Simulation summary

## IrO(EtCp) adsorbed on Ir(111)
rev-vdW-DF2 results
shortest bond from adsorbate Ir to surface Ir: 2.47 Å
shortest C-Ir distance (adsorbate C, surface Ir): 2.13 Å
d_max(C-C) within the adsorbate: 1.53 Å
Ir–C bond length in the adsorbate: 2.08 Å
Ir–O bond length in the adsorbate: 1.73 Å

## HZO [Pc, No. 7], v_O-v_Zr complex, polar orthorhombic phase, Hf and Zr in alternate (001) planes, charge -1, spin 1/2, on the O site with 1 Hf and 2 Zr at a mean 2.11 Å, about C1 symmetry, nucleus: O with 2 Hf at 2.10 to 2.11 Å and 1 Zr at 2.11 Å, 2.7 Å from the atom with the most spin
DFT-HSE06 results
remark: this charge is never the stable one
p-projected spin magnetization within the atom's PAW sphere: 0.018 electrons

## reaction Mo(cyclo[CCHCHCHCHCH])* → Mo* + cyclo[CCHCHCHCHCH]* on Mo(321) precovered with 7.2 C per nm², 1.11 nm² cell
r2SCAN+rVV10//rev-vdW-DF2 results
remark: the same calculation in rev-vdW-DF2 missed its lab check on clean surfaces' barriers; the barrier may be far too high, as the path may not begin at the reactant's lowest pose; the surface itself rearranges
ETS(covered) − ETS(clean), both relative to the gas phase: -0.12 eV

## fcc Cu(111) / Nb-terminated A15 Nb3Al(001) junction, listed from the bottom up, matched at 15:3 surface cells, strained by up to 1.7%, each crystal's close-packed rows turned from the last one's by 16°
DFT-PBEsol results
remark: the same calculation in r2SCAN missed its lab check; an idealized interface
work of adhesion between the lower Cu and the upper Nb3Al: 3.55 J m⁻²

## Pd cluster with 5 atoms on Ta(110), lowest form found, unreacted with the surface
r2SCAN+rVV10 results
remark: this method missed its lab check
Eb/n relative to isolated adatoms (positive = attractive): 0.05 eV
energy to remove one atom from the cluster as an isolated adatom: 0.08 eV
binding energy per atom relative to free atoms (positive = bound): 5.52 eV
fragmentation energy into adsorbed clusters of 3 and 2 atoms: 0.17 eV

## fluorine substituting for oxygen in amorphous indium gallium zinc oxide (In:Ga:Zn = 3:1:2), at an O site originally bonded to In at 2.07 Å, In at 2.13 Å, In at 2.15 Å, Fermi level at the conduction band minimum, against ½F2 and ½O2
DFT-HSE06 results
remark: a learned potential made the glass; not checked against measurements; one site in one model; the ion has left its site, so it's more like an interstitial near a neutral vacancy
E_f (q = -1): 0.18 eV

## interstitial H in a-InGaZnO4 cooled at a rate of 3 K ps⁻¹, 168-atom sample no. 3
HISS + transition-state theory with r2SCAN prefactors results
remark: a learned potential made the glass; the activation energy is too high, to judge by measurements
log10(D [cm²/s]) (q = +1, T = 100 °C): -17.6
log10(D [cm²/s]) (q = +1, T = 200 °C): -14.3
log10(D [cm²/s]) (q = +1, T = 300 °C): -12.1
log10(D [cm²/s]) (q = +1, T = 400 °C): -10.6

## amorphous In-Ga-Zn oxide (In:Ga:Zn = 2:1:1), O atom (neighbours In at 2.08 Å (which has 6 O), In at 2.15 Å (4 O), In at 2.15 Å (5 O), In at 2.57 Å (5 O); 3.49 Å from the defect) at an O vacancy (charge 0; the missing O was bonded to 4 In; nearest metals In at 1.9 Å, In at 2.2 Å, In at 2.6 Å, In at 2.7 Å and Zn at 3.2 Å)
LAK with a full core hole on r2SCAN geometries results
remark: such values missed their lab check; a learned potential made the glass
O K-edge XAS onset shift vs. the same atom in the defect-free structure: 0.01 eV
E_centroid(with defect) − E_centroid(without defect) for the same atom's O K-edge absorption: 0.11 eV

## oxygen vacancy in amorphous Ga–Zn–O (Ga:Zn = 2:1), mean over samples
HISS + transition-state theory with r2SCAN prefactors results
remark: a learned potential made the glass; not checked against measurements
activation energy for defect diffusion (charge +2, 100–400 °C): 1.84 eV

## gas-phase reaction GeH3(NEt2) → GeH3 + NEt2
r2SCAN-D4//PBE0-D3(BJ) results
remark: not checked against measurements
ΔH_diss(298 K) of the bond: 259.7 kJ mol⁻¹

## electron-impact ion-pair formation from gas-phase BiF2 giving BiF⁺ and F⁻
ωB97M-V//ωB97X-D3(BJ) results
remark: not checked against measurements
thermochemical threshold Eth(0 K): 8.82 eV

## non-crystalline TiO2 with 4.1 surface OH groups per square nanometer, reaction O-H* + Ru(EtCp)2 → O-Ru(EtCp)* + EtCpH (Ru(EtCp)2 = bis(ethylcyclopentadienyl)ruthenium) at a full inhibitor layer of aniline (bound by aniline + OH* → C6H6N* + H2O; 2.7 per nm²), 1.46 nm² cell, gas at 10 Pa
transition-state theory on optB88-vdW//r2SCAN+rVV10 results
remark: not checked against measurements; one patch of a glass that a learned potential made; with estimated vibrations
log10 of the net rate per site in s⁻¹ at 150 °C, ignoring competing reactions: -16.4
log10 of the net rate per site in s⁻¹ at 250 °C, ignoring competing reactions: -12.2
log10 of the net rate per site in s⁻¹ at 350 °C, ignoring competing reactions: -10.5

## SiO2 (amorphous, densified), one HCl molecule, at one cell's bottleneck, in a ring of 11 Si and 11 O atoms, centred 1.39 Å from the nearest atom of the undisturbed glass, closest contact H to O 2.03 Å
r2SCAN+rVV10 results
remark: not checked against measurements; the glass is a bond-switching model; for the intact gas, which may also react with the glass
gas permeation barrier, taken as the maximum insertion energy along the easiest path through the glass with respect to the free gas: 3.11 eV
Ea for diffusion (highest transition state on the easiest route through the glass vs. the most stable site): 2.87 eV
ΔE_ZPE for the barrier to permeation: 0.08 eV

## reaction Cu(hfac)(cod)* + O* → Cu(CF3C(O)CC(CF3)O)(cod)* + OH* on Cu(111), cod: 1,5-cyclooctadiene, hfac: hexafluoroacetylacetonate
rev-vdW-DF2 results
remark: the barrier may be too low, as DFT didn't follow the whole path
C-H separation at the saddle point for the dissociating bond: 1.39 Å
H-O bond length in the transition state (forming bond): 1.23 Å
absolute value of the transition-state imaginary frequency, frozen slab: 1128 cm^-1
q_Bader(ads) at the TS: -1.08 e
E_ZPE(TS) − E_ZPE(IS): -0.18 eV

## otherwise H-passivated Si(110) surface, reaction SiCl3* + H* → SiCl2* + HCl(g) (elimination from an adsorbed fragment; the group's Cl leaves with the other site's H, and its Si atom bonds to that site) at two bonded surface atoms (Si-SiCl3 and Si-H), 1.25 nm² cell
HSE06-D3(BJ)//r2SCAN+rVV10 with a CCSD(T) cluster correction results
remark: not checked against measurements
Ea: 3.37 eV
Ea,rev (from adsorbed products): 0.95 eV

## tungsten [Im-3m, No. 229], S_i, most stable site, S next to 6 W, S taken from S2 gas
RPBE on rescaled r2SCAN geometries results
remark: not checked against measurements
solution energy E_sol excluding zero-point energy: 5.40 eV
zero-point-corrected dissolution energy (zero-point term from r²SCAN): 5.46 eV

## fluorinated β-Ga2O3(010), with 11.6 F per nm², reaction Ga(OiPr)* + F* + iPrOH(g) → Ga(OiPr)2* + HF(g) at a top Ga atom (originally bonded to 3 F and 2 O), 1.37 nm² cell
ωB97M-V//r2SCAN+rVV10 results
remark: not checked against measurements; a state may be metastable; the surface is metastable, as it has a lower form
ligand uptake energy (negative = exothermic): -0.12 eV

## fluorinated w-ZnO(10-10) (11.9 F/nm²), ligand transfer F* + Ga(CH3)3 → CH3* + GaF(CH3)2, which hands CH3 to a top Zn atom (originally bonded to 4 F and 1 O), 1.34 nm² cell
HSE06-D3(BJ)//r2SCAN+rVV10 results
remark: r2SCAN+rVV10 missed its lab check on barriers; a higher saddle may lie on the way; a lower path may exist; the barrier may be largely the molecule's release from another site; the surface is metastable, as it has a lower form
E(TS) − E(adsorbed state): 0.27 eV
transition-state energy relative to the separated reactants: -0.50 eV
Ea,rev (from the adsorbed products): 0.59 eV
largest cumulative energy rise from any state to a later one on the reaction and desorption pathway: 1.34 eV

## interstitially incorporated Li in amorphous SrTiO3, charge +1, mean over cells
DD-PBE0 on r2SCAN geometries results
remark: not checked against measurements; a learned potential made the glass
migration barrier over 10 Å from the lowest-energy site: 1.43 eV

## RuH2(PF3)2 adsorbed on aluminum-terminated RuAl(100) after deposition of 7.4 at./nm² of aluminum, 1.07 nm² cell
r2SCAN+rVV10//rev-vdW-DF2 results
remark: the same calculation in rev-vdW-DF2 missed its lab check on clean surfaces; an adsorbed state may be short-lived
change in adsorption energy relative to the clean surface (positive = weaker binding): 0.26 eV

## the aqueous cleavage of the Zn-O bond of Zn(OH)(H2O)2-OGa(OH)2(H2O) (a cluster model of an oxide of In, Ga, Zn or Sn, such as IGZO or ITO) by F⁻, 3 further explicit waters, etchant at 1 mol/L, a path on which the metal first binds the new group
r2SCAN-D4/SMD//B3LYP-D4 results
remark: this method missed its lab check; the metal has fewer neighbors than in many solids, so may react far more easily than its film; the metal may hold too few waters; ωB97M-V's barriers on metals are below measured ones; forms with a further bridge, which can be much lower, were left out
free energy of activation ΔG_act (25 °C, max. rise from reactants or any prior minimum): 28.1 kJ mol⁻¹
log10 of the per-bond transition state theory rate in s⁻¹ at 25 °C in 1 M etchant: 7.9

## in-layer H interstitial defect in free-standing ML 2H-WSe2
DFT-HSE06 results
remark: such values missed their lab check
charge-state transition level (1+/0) referenced to the VBM: 1.27 eV
charge-state transition level (1+/0) under the CBM: 0.80 eV
position of the +1/0 defect transition level relative to E_vac: -4.20 eV
charge-state transition level (0/1-) referenced to the VBM: 2.18 eV
charge-state transition level (0/1-) under the CBM: -0.10 eV
position of the 0/-1 defect transition level relative to E_vac: -3.30 eV

## wurtzite cadmium selenide, W_i
DD-RSH-CAM results
remark: a lower state may be missing; this method missed its lab check on levels
PL FWHM (300 K, hole capture, initial charge +2): 0.43 eV

## gaseous GaH2(AsH3), name: (arsine)dihydridogallium
binary-encounter-Bethe (BEB) theory on Hartree-Fock orbitals with an ωB97M-V threshold results
remark: not checked against measurements
total electron-impact ionization cross section at 50 eV: 9.28 Å²
total electron-impact ionization cross section at 70 eV: 9.30 Å²
total electron-impact ionization cross section at 100 eV: 8.67 Å²
total electron-impact ionization cross section at 200 eV: 6.59 Å²
total electron-impact ionization cross section at 500 eV: 3.87 Å²
total electron-impact ionization cross section at 1000 eV: 2.39 Å²